Calculated properties

cubic Li₂MgPd [Fm3̄m, cubic] was studied in PBE, where its crystal density equals 3.87 g/cm3, its E_compound − E_competing phases equals 57 meV per atom, its E_coh equals 2.44 eV atom⁻¹ and its electronic density of states at the Fermi level N(EF) equals 0.37 per eV per atom.

monoclinic Cs₃O₃Sc [C2/m, monoclinic] was studied in r2SCAN, where its crystal density equals 4.67 g/cm3, its E_compound − E_competing phases equals 8 meV per atom and its E_coh equals 4.27 eV atom⁻¹.

Within r2SCAN, rhombohedral As₃LaMg₃ [R3̄, rhombohedral] is found to have a crystal density of 4.02 g/cm3, an E_compound − E_competing phases of 27 meV per atom and an E_coh of 3.59 eV atom⁻¹.

PtCu2Zn5 [I4/mmm] was studied in r2SCAN, where its crystal density equals 10.20 g/cm3, its E_coh equals 2.86 eV atom⁻¹ and its electronic density of states at the Fermi level N(EF) equals 0.249 per eV per atom.

Within r2SCAN+rVV10, MnRhAs [P-62m] is found to have a crystal density of 8.69 g/cm3, an E_compound − E_competing phases of -21 meV per atom, an E_coh of 4.64 eV atom⁻¹ and an electronic density of states at the Fermi level N(EF) of 0.52 per eV per atom.

orthorhombic N₂Na₂Si [Ibam, orthorhombic] was studied in r2SCAN+rVV10, where its crystal density equals 2.76 g/cm3, its E_compound − E_competing phases equals -19 meV per atom and its E_coh equals 4.15 eV atom⁻¹.

Within r2SCAN+U, monoclinic Fe₃Li₅O₈ [C2, monoclinic] is found to have a crystal density of 3.94 g/cm3 and an E_compound − E_competing phases of 17 meV per atom.

Sm2MnTcO6 [P21/c] was studied in HSE06, where its crystal density equals 7.41 g/cm3 and its E_compound − E_competing phases equals -17 meV per atom.

monoclinic Pt₃SiY₂ [Pc, monoclinic] was studied in r2SCAN, where its crystal density equals 11.38 g/cm3, its E_compound − E_competing phases equals 24 meV per atom, its E_coh equals 6.27 eV atom⁻¹ and its electronic density of states at the Fermi level N(EF) equals 0.34 per eV per atom.

orthorhombic CoScSi [Pnma, orthorhombic] was studied in r2SCAN, where its crystal density equals 5.04 g/cm3, its E_compound − E_competing phases equals -59 meV per atom, its E_coh equals 5.26 eV atom⁻¹ and its electronic density of states at the Fermi level N(EF) equals 0.33 per eV per atom.

Within r2SCAN, monoclinic Na₂O₂SiTe [P2₁, monoclinic] is found to have a crystal density of 3.16 g/cm3, an E_compound − E_competing phases of 158 meV per atom and an E_coh of 4.38 eV atom⁻¹.

Within r2SCAN+rVV10, hexagonal Au₂Th [P6/mmm, hexagonal] is found to have a crystal density of 15.51 g/cm3, an E_coh of 5.45 eV atom⁻¹ and an electronic density of states at the Fermi level N(EF) of 0.507 per eV per atom.

Within r2SCAN, orthorhombic I₃La [Fddd, orthorhombic] is found to have a crystal density of 4.10 g/cm3, an E_compound − E_competing phases of 32 meV per atom and an E_coh of 3.67 eV atom⁻¹. Experiment gives I3La (Cmcm) a cohesive energy of 3.67 eV per atom (heats of formation). Experiment gives I3La (orthorhombic, Cmcm) a density of 5.6 g/cm³ (298 K).

monoclinic Ca₃N₆Ti₂ [C2/m, monoclinic] was studied in r2SCAN, where its crystal density equals 3.31 g/cm3, its E_compound − E_competing phases equals 73 meV per atom and its E_coh equals 5.32 eV atom⁻¹.

Within PBE, rhombohedral B₂BiGaO₆ [R3̄, rhombohedral] is found to have a crystal density of 6.00 g/cm3, an E_compound − E_competing phases of 15 meV per atom and an E_coh of 5.62 eV atom⁻¹.

rhombohedral AgCsH₂ [R3̄c, rhombohedral] was studied in r2SCAN, where its crystal density equals 4.26 g/cm3, its E_compound − E_competing phases equals 31 meV per atom and its E_coh equals 2.16 eV atom⁻¹.

WRh3 [P63/mmc] was studied in r2SCAN, where its crystal density equals 14.56 g/cm3, its E_coh equals 6.35 eV atom⁻¹ and its electronic density of states at the Fermi level N(EF) equals 0.77 per eV per atom.

Within rev-vdW-DF2, monoclinic AsNaSSe [Cc, monoclinic] is found to have a crystal density of 3.57 g/cm3 and an E_compound − E_competing phases of -17 meV per atom.

triclinic AuBiBr₆ [P1̄, triclinic] was studied in r2SCAN+rVV10, where its crystal density equals 5.93 g/cm3, its E_compound − E_competing phases equals 15 meV per atom and its E_coh equals 2.40 eV atom⁻¹.

Within r2SCAN, trigonal H₄I₅NSn₂ [P31m, trigonal] is found to have a crystal density of 3.66 g/cm3, an E_compound − E_competing phases of 82 meV per atom and an E_coh of 2.67 eV atom⁻¹.

Within r2SCAN, tetragonal B₃Mo₄Ni [I4/mcm, tetragonal] is found to have a crystal density of 8.96 g/cm3, an E_compound − E_competing phases of 59 meV per atom, an E_coh of 6.11 eV atom⁻¹ and an electronic density of states at the Fermi level N(EF) of 0.48 per eV per atom.

orthorhombic PPbS₄Tl [Pnma, orthorhombic] was studied in r2SCAN+rVV10, where its crystal density equals 5.42 g/cm3, its E_compound − E_competing phases equals -24 meV per atom and its E_coh equals 3.60 eV atom⁻¹. When it is measured, the density is 5.405 g/cm³ (orthorhombic, X-ray density).

Within r2SCAN+rVV10, ScSCl [F-43m] (no spin) is found to have a crystal density of 2.60 g/cm3 and an E_coh of 5.15 eV atom⁻¹.

tetragonal Ge₂Ni₂Pr [P4/nmm, tetragonal] was studied in PBE, where its crystal density equals 7.85 g/cm3, its E_compound − E_competing phases equals -56 meV per atom and its electronic density of states at the Fermi level N(EF) equals 0.65 per eV per atom.